r²SCAN ΔSCF on r²SCAN+rVV10 geometries predicts that a C atom (in C14H18Ru; bonded to 2 C and Ru, and to Ru of the surface) of reacted Ru(EtCp)2 (rearranged) on bare Ru(0001) (coverage 0.99 per nm²) (remark: not checked against measurements; other products may be lower) has a core-level C 1s binding-energy shift (relative to C bonded to H, 2 C and Ru in gaseous Ru(EtCp)2, the higher in binding energy of 2 such, after adding the adsorbate-free surface's work function) of -1.06 eV, an initial-state part of the C 1s shift (relative to C bonded to H, 2 C and Ru in gaseous Ru(EtCp)2, the higher in binding energy of 2 such, after adding the adsorbate-free surface's work function) of 1.80 eV and a final-state (screening) part of the C 1s shift (relative to C bonded to H, 2 C and Ru in gaseous Ru(EtCp)2, the higher in binding energy of 2 such, after adding the adsorbate-free surface's work function) of -2.86 eV. HSE06 ΔSCF on r²SCAN+rVV10 geometries predicts that a C atom (bonded to 3 H and N; C-N 1.45 Å; one of 2 alike) of intact adsorbed Hf(NEtMe)4 on fluorinated m-HfO₂(1̄11) at a coverage of 18.3 F atoms nm⁻² (coverage = 0.76/nm2) (remark: not checked against measurements; the surface is metastable, as it has a lower form; a bond of the surface opens) has a carbon 1s core-electron binding-energy shift relative to C bonded to 3 H and N in gaseous Hf(NEtMe)4, averaged over 4 such atoms of 1.19 eV. r²SCAN ΔSCF on HSE06 geometries predicts that an added C atom (bonded to 1 C at 1.47 Å and 3 Si at 1.78 to 1.84 Å; 6.6 Å into the 4H-SiC from the interface at the Si face (0001) of 4H-SiC) at interstitial C (charge -2; 6.6 Å into the 4H-SiC from the interface at the Si face (0001) of 4H-SiC) in a stack of SiO₂ on polar 4H-SiC surfaces (remark: atoms' shifts narrowly missed their lab check; one small model of the interface) has a C 1s binding energy shift with respect to the average in the interior of defect-free 4H-SiC of -1.71 eV. PBEsol ΔSCF on r²SCAN+rVV10 geometries gives a C atom (in C6H15HfO3; bonded to H, O and 2 C; one of 2 alike) of the adsorbed product of the step O-Hf(OiPr)3* + H2O → O-Hf(OH)(OiPr)2* + iPrOH (earlier: Hf(OiPr)4 monomer binds at O-H and loses OiPr as iPrOH) on α-cristobalite SiO₂ (101) with silanol number αOH = 4.9 nm⁻² (single silanols) (coverage = 0.61/nm2) (remark: not checked against measurements; the product may have lower forms) a core-level C 1s binding-energy shift (relative to C bonded to H, O and 2 C in gaseous Hf(OiPr)4) of 0.19 eV. RPBE ΔSCF on r²SCAN+rVV10 geometries predicts that a C atom (bonded to O and Co; one of 4 alike) of intact adsorbed dicobalt hexacarbonyl tert-butylacetylene on O-covered Ir(111) (0.25 ML, fcc sites, 2×2) (coverage = 0.98/nm2) (remark: not checked against measurements; at best metastable, as a reacted form is lower; a charge-transfer final state, so the main line may lie higher) has a core-level C 1s binding-energy shift (relative to C bonded to O and Co in gaseous CCTBA, a mean over 6 such atoms, after adding the adsorbate-free surface's work function) of -1.18 eV. r²SCAN ΔSCF on r²SCAN+rVV10 geometries gives a C atom (bonded to 3 H and Si; C-Si 1.87 Å) of intact adsorbed SiMe3(NMe2) on clean Si(111)-(2×2) adatom–rest-atom surface (coverage = 0.65/nm2) (remark: not checked against measurements; the real surface's full reconstruction is left out) a core-level C 1s binding-energy shift (relative to C bonded to 3 H and Si in gaseous SiMe3(NMe2), 1.88 Å from its heavy neighbour) of 0.96 eV, an initial-state part of the C 1s shift (relative to C bonded to 3 H and Si in gaseous SiMe3(NMe2), 1.88 Å from its heavy neighbour) of 2.07 eV and a final-state (screening) part of the C 1s shift (relative to C bonded to 3 H and Si in gaseous SiMe3(NMe2), 1.88 Å from its heavy neighbour) of -1.11 eV. r²SCAN ΔSCF on r²SCAN+rVV10 geometries predicts that a C atom (bonded to 3 H and C; one of 2 alike) of intact adsorbed 3-hexyne on uncovered (111) face of copper (coverage = 0.67/nm2) (remark: not checked against measurements) has a core-level C 1s binding-energy shift (relative to C bonded to 3 H and C in gaseous hexyne, after adding the adsorbate-free surface's work function) of -1.21 eV, an initial-state part of the C 1s shift (relative to C bonded to 3 H and C in gaseous hexyne, after adding the adsorbate-free surface's work function) of 0.83 eV and a final-state (screening) part of the C 1s shift (relative to C bonded to 3 H and C in gaseous hexyne, after adding the adsorbate-free surface's work function) of -2.04 eV. r²SCAN ΔSCF on r²SCAN+rVV10 geometries predicts that a C atom (bonded to N and 2 C, and to Pt of the surface) of intact adsorbed aniline on uncovered (111) face of platinum (coverage = 0.94/nm2) (remark: not checked against measurements) has a core-level C 1s binding-energy shift (relative to C bonded to N and 2 C in gaseous aniline, after adding the adsorbate-free surface's work function) of -0.01 eV, an initial-state part of the C 1s shift (relative to C bonded to N and 2 C in gaseous aniline, after adding the adsorbate-free surface's work function) of 3.22 eV and a final-state (screening) part of the C 1s shift (relative to C bonded to N and 2 C in gaseous aniline, after adding the adsorbate-free surface's work function) of -3.23 eV. r²SCAN ΔSCF on r²SCAN+rVV10 geometries predicts that a C atom (bonded to H and 2 C, and to N of the surface) of intact adsorbed RuCp2 on bare (0001) face of beta-Si₃N₄ (coverage = 0.67/nm2) (remark: not checked against measurements; the surface is metastable, as it has a lower form; partly dissociated, with a bond stretched by over 18%) has a core-level C 1s binding-energy shift (relative to C bonded to H, 2 C and Ru in gaseous RuCp2) of 1.26 eV. PBEsol ΔSCF on r²SCAN+rVV10 geometries predicts that a C atom (bonded to 3 H and C) of adsorbed Pt(MeCp)Me3 (with a ligand detached from its metal) on bare AlN(10-10) (coverage 1.08 per nm²) (remark: not checked against measurements; partly dissociated, with a bond stretched by over 18%) has a core-level C 1s binding-energy shift (relative to C bonded to 3 H and C in gaseous Pt(MeCp)Me3) of -0.75 eV. r²SCAN ΔSCF on r²SCAN+rVV10 geometries gives a C atom (bonded to O and 2 C, and to N of the surface) of intact adsorbed acetone on amorphous Si₂N₂O surface with NH₂, OH and NH densities of 1.7, 3.4 and 3.4 nm⁻², respectively (coverage = 0.85/nm2) (remark: not checked against measurements; one small patch, and a learned potential made the glass; the surface is metastable, as it has a lower form) a core-level C 1s binding-energy shift (relative to C bonded to O and 2 C in gaseous acetone) of -0.98 eV, an initial-state part of the C 1s shift (relative to C bonded to O and 2 C in gaseous acetone) of 0.67 eV and a final-state (screening) part of the C 1s shift (relative to C bonded to O and 2 C in gaseous acetone) of -1.65 eV. PBEsol ΔSCF on r²SCAN+rVV10 geometries gives a C atom (in C3H8N; bonded to 3 H and N) of reacted Zr(NEtMe)4 (split into C9H24N3Zr (on Mo and O) and C3H8N (on Mo)) on Mo(110), with half a layer of O in threefold hollows (2×1) (coverage 0.55 per nm²) (remark: not checked against measurements; other products may be lower) a core-level C 1s binding-energy shift (relative to C bonded to 3 H and N in gaseous Zr(NEtMe)4, a mean over 4 such atoms, after adding the adsorbate-free surface's work function) of -0.65 eV. r²SCAN ΔSCF on r²SCAN+rVV10 geometries predicts that a C atom (in C2H6N; bonded to 3 H and N; one of 2 alike) of the adsorbed product of the step SiMe3(NMe2) → SiMe3* + NMe2* on W(110)-(2×1) with 0.5 ML of O in threefold hollow sites (coverage = 0.88/nm2) (remark: not checked against measurements; the product may have lower forms) has a core-level C 1s binding-energy shift (relative to C bonded to 3 H and N in gaseous SiMe3(NMe2), after adding the adsorbate-free surface's work function) of -0.89 eV, a C 1s BE shift (initial-state only, adsorbate-free surface WF added, vs. C bound to 3 H and N in TMSDMA gas) of 1.46 eV and a relaxation contribution to the C 1s XPS chemical shift (referenced to C with 3 H and one N as bonded neighbors in TMSDMA vapor, work function of the surface before adsorption added) of -2.35 eV. r²SCAN ΔSCF on r²SCAN+rVV10 geometries predicts that a C atom (in C5H8InO3; bonded to O and 2 C; one of 2 alike) of the adsorbed product of the step O-In(acac)2* + H2O → O-In(OH)(acac)* + Hacac (earlier: In(acac)3 binds at O-H and loses acac as Hacac) on am-InGaZnO₄ with a surface OH concentration of 6.9 per nm² (coverage = 0.86/nm2) (remark: not checked against measurements; one small patch, and a learned potential made the glass; the surface is metastable, as it has a lower form; the product may have lower forms) has a core-level C 1s binding-energy shift (relative to C bonded to O and 2 C in gaseous In(acac)3) of -0.65 eV, an initial-state part of the C 1s shift (relative to C bonded to O and 2 C in gaseous In(acac)3) of 0.19 eV and a final-state (screening) part of the C 1s shift (relative to C bonded to O and 2 C in gaseous In(acac)3) of -0.84 eV. HSE06 ΔSCF on r²SCAN+rVV10 geometries gives a C atom (in C9H21O3Ti; bonded to H, O and 2 C; one of 3 alike) of the adsorbed product of the step O-H* + Ti(OiPr)4 → O-Ti(OiPr)3* + iPrOH on hydroxylated anatase TiO₂(001) at a terminal OH coverage of 4.7 nm⁻² (coverage = 0.78/nm2) (remark: not checked against measurements; the real surface's full reconstruction is left out; the product may have lower forms) a core-level C 1s binding-energy shift (relative to C bonded to H, O and 2 C in gaseous Ti(OiPr)4) of -0.44 eV. CCSD(T) with a fixed core hole on r²SCAN+rVV10 geometries predicts that a C atom (bonded to H and 2 C; C-C 1.35 to 1.50 Å) of gaseous 1-methylcyclopentadiene (MeCpH) (free molecule) has a carbon 1s core-electron binding energy shift (ΔCEBE) from C bonded to 4 H in gaseous CH₄ of -0.96 eV. r²SCAN ΔSCF on r²SCAN+rVV10 geometries predicts that a C atom (bonded to H, 2 C and Ni; one of 6 alike) of intact adsorbed NiCp2 on bare CoSi₂(111) slab whose topmost trilayer is Si–Co–Si (coverage = 0.91/nm2) (remark: not checked against measurements; partly dissociated, with a bond stretched by over 18%) has a shift in C 1s core ionisation energy (binding energy plus adsorbate-free surface work function) relative to carbon attached to 4 H in CH₄ gas of -1.27 eV, an initial-state C 1s binding energy shift (vs. C bound to 4 H in gaseous CH₄, work function of the adsorbate-free surface added) of 2.58 eV and a final-state (FS) term of the C 1s CLS (ref. C bound to 4 H in CH₄ gas, adsorbate-free surface WF added) of -3.85 eV. HSE06 ΔSCF on r²SCAN+rVV10 geometries predicts that a C atom (bonded to 3 H and N; one of 3 alike) of intact adsorbed NMe3 on clean monoclinic ZrO₂(1̄11) surface (coverage = 0.75/nm2) (remark: not checked against measurements) has a core-level C 1s binding-energy shift (relative to C bonded to 3 H and N in gaseous NMe3) of -0.10 eV. r²SCAN ΔSCF on r²SCAN+rVV10 geometries predicts that a C atom (bonded to O and 2 C; one of 6 alike) of intact adsorbed In(acac)3 on hydroxylated α-Al2O3(0001), with 15.3 bridging OH per nm² (coverage 0.73 per nm²) (remark: not checked against measurements; less sure, as electrons probably drifted into a level that the hole pulls down) has a core-level C 1s binding-energy shift (relative to C bonded to O and 2 C in gaseous In(acac)3) of -0.87 eV and a final-state (screening) part of the C 1s shift (relative to C bonded to O and 2 C in gaseous In(acac)3) of -0.82 eV. PBEsol ΔSCF on r²SCAN+rVV10 geometries predicts that a C atom (bonded to H, O and 2 C) of intact adsorbed AlMe2(OiPr) on clean, distorted cubic TaN(100) surface (coverage = 0.65/nm2) (remark: not checked against measurements; the thin slab distorts; the surface is metastable, as it has a lower form; the slab is probably too thin, so it may be 0.4 eV off; the hole is probably overscreened in this small cell) has a core-level C 1s binding-energy shift (relative to C bonded to H, O and 2 C in gaseous AlMe2(OiPr), after adding the adsorbate-free surface's work function) of -1.19 eV. PBEsol ΔSCF on r²SCAN+rVV10 geometries predicts that a C atom (bonded to 2 H, C and Al; one of 3 alike) of intact adsorbed AlEt3 on TiN(111) slab capped by a complete layer of NH in place of the next N plane (coverage = 1.08/nm2) (remark: not checked against measurements; an idealized termination; the hole is probably overscreened in this small cell) has a core-level C 1s binding-energy shift (relative to C bonded to 2 H, C and Al in gaseous AlEt3, after adding the adsorbate-free surface's work function) of -3.10 eV. r²SCAN ΔSCF on r²SCAN+rVV10 geometries predicts that a C atom (in C2H5Zn; bonded to 3 H and C) of reacted ZnEt2 (split into C2H5Zn (on C and Si) and C2H5 (on Si)) on bare 4H-SiC(11-20) (coverage 0.93 per nm²) (remark: not checked against measurements; other products may be lower) has a ΔBE(C 1s) relative to the C bonded to 3 H and C in gaseous diethylzinc of -0.13 eV, an initial-state part of the C 1s shift (relative to C bonded to 3 H and C in gaseous ZnEt2) of 1.44 eV and a final-state C 1s core-level shift contribution relative to the C bonded to 3 H and C in free ZnEt2 molecules of -1.57 eV. r²SCAN ΔSCF on r²SCAN+rVV10 geometries gives a C atom (in C3H9Si; bonded to 3 H and Si; one of 2 alike) of reacted SiMe3Cl (split into C3H9Si (on Cu and O) and Cl (on Cu)) on clean (111) surface of Cu₂O (coverage = 0.81/nm2) (remark: not checked against measurements; another termination may be more stable; the surface is metastable, as it has a lower form; includes a rearrangement of the slab; other products may be lower) a C 1s binding energy minus that of C bonded to 3 H and one Si in Si(CH3)3Cl gas of -0.98 eV, an initial-state part of the C 1s shift relative to C bonded to 3 H and Si in gaseous SiMe3Cl of 0.51 eV and a screening contribution to the C 1s binding-energy shift relative to C bonded to 3 H and Si in chlorotrimethylsilane vapour of -1.49 eV. PBEsol ΔSCF on r²SCAN+rVV10 geometries gives a C atom (in C5H4; bonded to H and 2 C, and to Rh of the surface; one of 4 alike) of the adsorbed product of the step C5H5* → C5H4* + H* (earlier: Cp is adsorbed alone) on uncovered (111) face of rhodium (coverage = 1.01/nm2) (remark: not checked against measurements; the product may have lower forms) a core-level C 1s binding-energy shift (relative to C bonded to H and 2 C in gaseous CpH, C-C 1.35 to 1.46 Å, after adding the adsorbate-free surface's work function) of -1.25 eV. r²SCAN ΔSCF on r²SCAN+rVV10 geometries predicts that a C atom (in C2H5N; bonded to 2 H and N, and to 2 Ta of the surface) of reacted SiMe2(NMe2)2 (split into C4H12NSi (on Ta), C2H5N (on Ta) and H (on Ta)) on uncovered (110) face of tantalum (coverage = 0.81/nm2) (remark: not checked against measurements; other products may be lower) has a work-function-corrected C 1s BE shift (adsorbate-free surface Φ added) relative to C bonded to 3 H and N in gas-phase Me2Si(NMe2)2 of -1.34 eV, an initial-state part of the C 1s shift (relative to C bonded to 3 H and N in gaseous SiMe2(NMe2)2, after adding the adsorbate-free surface's work function) of 2.00 eV and a final-state (screening) part of the C 1s shift (relative to C bonded to 3 H and N in gaseous SiMe2(NMe2)2, after adding the adsorbate-free surface's work function) of -3.34 eV.